With HSE06+BSE, we obtain for Ba2CN2O [R-3m, #166] a binding energy of the first direct exciton of 0.641 eV, an optical gap (lowest bright exciton) of 3.558 eV and a refractive index at λ = 589 nm from the Bethe–Salpeter equation of 1.980.
Calculations on FeRh2In [P4/mmm] (at 12 GPa) with r2SCAN+SOC yield a net magnetic moment μ of 1.13 μB/atom.
With PET-MAD-S 1.6 (machine-learned potential), we obtain for LaY3Te4F4 [P2/m, #10] a mean atomic volume of 25.3 A^3/atom.
With DFT (r2SCAN), we obtain for BaSr3S4 [Cmmm] an a-axis length of 8.694 Å, a b lattice parameter of 12.29 Å, a lattice constant c of 4.341 Å, a ρ_calc of 3.784 g/cc and an average nearest-neighbor distance of 3.043 Å.
Calculations on ZnAlBSe4 [I-4, #82] with DFT-PBEsol yield a theoretical minimum direct energy gap of 2.365 eV.
Calculations on YCoSi [P4/nmm, #129] with optB88-vdW yield a D(E) averaged from about 0.2 eV below to about 0.2 eV above EF of 0.873 states/eV per atom, a spin polarization P close to the Fermi level of 27.23 % and a maximum spin magnetic moment on a single atom of 0.202 Bohr magnetons.
With hybrid DFT (HSE06), we obtain for CuAgZnSiSTe3 [P1] (+0.8% biaxial strain in the (001) plane) a wavenumber of the lowest-lying optical phonon at the Brillouin zone centre (negative if imaginary) of 47.71 cm^-1.
With DFT (r2SCAN), we obtain for SnGeSi [Imm2, #44] a mean atomic volume of 25.6 A^3/atom.